DFT results

r²SCAN run on cubic GaOSc3 (Pm-3m) finished: D_calc = 4.49 g cm⁻³, energy relative to competing phases = -27 meV atom⁻¹, crystal binding energy relative to isolated atoms = 5.19 eV atom⁻¹, electronic density of states at the Fermi level N(EF) = 0.58 per eV per atom
r²SCAN+rVV10 run on 1T-zirconium ditelluride (P-3m1) finished: D_calc = 6.17 g cm⁻³, energy relative to competing phases = -72 meV atom⁻¹, crystal binding energy relative to isolated atoms = 4.69 eV atom⁻¹, electronic density of states at the Fermi level N(EF) = 0.19 per eV per atom; vs measured: density = 6.38 g/cm³, cohesive energy = 4.58 eV per atom (heats of formation)